Calculated properties

## SiO₂ in P1, -2.4% (001) biaxial strain
PBE results
remark: doubtful
hole mass (harmonic mean over directions): 6.595 m_e

## Ga₂AlPAs₂ in Cm, +2% biaxial strain in (001), no Poisson relaxation
PBE results
hole mass (harmonic mean over directions): 0.160 m_e

## GeSi₂N₄ in R3m, at 8 GPa
PBEsol results
hole mass (harmonic mean over directions): 0.833 m_e

## CdZnSc₄O₈ in F4̄3m
PBEsol results
hole mass (harmonic mean over directions): 0.912 m_e

## GaTe, 2D form, in-plane uniaxial ε = +6%, ⊥ shortest lattice translation, other dimensions kept constant
PBE results
hole mass (harmonic mean over directions): 1.286 m_e
energy relative to the unstrained cell: 20.47 meV/atom
uniaxial stress, positive in tension: 2.863 N/m

## Ga₆Al₂TeSe₇ in P3m1, +0.5% (101̄0) biaxial strain
r²SCAN+D3(BJ) results
hole mass (harmonic mean over directions): 0.281 m_e
energy relative to the unstrained cell: 0.177 meV/atom
mean in-plane stress, positive in tension: 0.325 GPa

## NaInO₂ in R3̄m, uniaxial [112̄0] strain of +1%
revPBE+D3(BJ) results
remark: doubtful
hole mass (harmonic mean over directions): 1.679 m_e

## As4Se4BrClI2, sheet
PBE results
hole mass (harmonic mean over directions): 0.960 m_e